First-principles data

## SnCu2AgSe4 (I-42m), neutral Sn vacancy, 32-atom cell, from the pure elements
DFT (r2SCAN) results
formation enthalpy: 3.39 eV

## Cd2SnSi2O8 (C2/m), S substituting for O (site 2 of 4), 1 in 16
vdW-DF2 results
theoretical largest energy gap near the Fermi level: 1.090 eV
theoretical highest occupied to lowest unoccupied eigenvalue gap: 1.090 eV

## SnCs2BrI3 (Immm)
DFT (PBEsol) results
remark: without LO-TO splitting
highest-frequency Γ mode without LO–TO splitting: 92 cm⁻¹

## Sc5GeTe4 (I4/m), (100) surface, 9.1 Å film
DFT (r2SCAN) results
avg. NN distance r_NN: 2.746 Å
geometric slab thickness excluding atomic radii: 8.699 Å
minimum distance between any two atoms: 2.600 Å

## SrCsBr3 (R-3), (11-20) surface, 8.1 Å film
DFT (PBEsol) results
E_surf: 0.16 J m-2

## Zn2AgLa (Pnma), (001) surface, 5.1 Å film
DFT (r2SCAN) results
work function: 2.84 eV

## InPt2Sc2 (P4/mbm), neutral In-on-Sc antisite, 30-atom cell
hybrid DFT (HSE06) results
mean density of states in a window of roughly ±0.4 eV centred on E_F: 0.469 states/eV per atom

## In4Se3S (P3m1), neutral H interstitial, 32-atom cell, from the pure elements
r2SCAN+D3(BJ) results
remark: doubtful: it includes the strain energy of another functional's geometry
formation enthalpy: 1.68 eV

## Pd3Te2, (010)-oriented film, about 11 Å thick
DFT (PBEsol) results
work function: 4.57 eV

## Pd3Ca2Sb (P63/mmc), (10-10) surface, 9.7 Å film
hybrid DFT (HSE06) results
work function: 2.79 eV

## GaCu2AsSe4 (I-42m), (100) surface, 5.7 Å film
DFT (r2SCAN) results
ionization potential (IP): 5.98 eV

## PtMn3N (P-4m2), neutral O interstitial, 40-atom cell, from the pure elements
DFT (PBEsol) results
formation enthalpy: 0.43 eV

## Cr4Mo2V3 (P-3m1)
MACE-MPA-0 (machine-learned potential) results
formation enthalpy: -0.04 eV/atom

## AgLa4Mg3 (P4/mmm), neutral La vacancy (8-fold site), 32-atom cell
DFT (LDA) results
mean density of states in a window of roughly ±0.4 eV centred on E_F: 1.077 states/eV per atom

## Ag2SiS3 (P21/c), substitutional Pt impurity at the Ag site (4-fold site), 6.25% Pt
DFT (r2SCAN) results
total magnetization of the cell: 1 μ_B
maximum atom-resolved spin moment: 0.406 μ_B

## Ag2Pd3S (P4132), (001) surface, 5.4 Å film
DFT (PBEsol) results
E_surf: 1.18 J m-2